{"formula": "a-InGaZnO4 cooled at a rate of 3 × 10¹² K/s", "case": "O atom (bonded to 2 In and 1 Ga; 3.15 Å from the defect) at an O vacancy (charge 0; the missing O was bonded to 1 In and 2 Ga; nearest metals Ga at 1.5 Å, Ga at 1.7 Å, In at 2.4 Å, In at 3.2 Å and Ga at 3.6 Å)", "xc": "HSE06 on r2SCAN geometries", "remark": "such values missed their lab check; a learned potential made the glass", "oxygen-17 quadrupolar coupling C_Q [MHz]": 5.71}